DFT results

When CuCaGeSi2 (I4mm, #107) (at the lattice parameters of CaPtGeSi2) is calculated with DFT-PBEsol, the electrical resistivity at 300 K is 19.5 μΩ cm.